DFT results

According to r2SCAN, Sc3ZnC (Pm-3m) has an Im ε_inter at ħω = 0.5 eV of 16, an Im ε_inter at ħω = 0.75 eV of 13, an Im ε_inter at ħω = 1 eV of 12, an Im ε_inter at ħω = 1.25 eV of 12, an Im ε_inter at ħω = 1.5 eV of 13 and an Im ε_inter at ħω = 2 eV of 11.

At the r2SCAN level, Ag2Al7Ca2Sr (R-3m, No. 166) shows an Im ε_inter at ħω = 0.5 eV of 79, an Im ε_inter at ħω = 0.75 eV of 48, an Im ε_inter at ħω = 1 eV of 34, an Im ε_inter at ħω = 1.25 eV of 28, an Im ε_inter at ħω = 1.5 eV of 23 and an Im ε_inter at ħω = 2 eV of 20.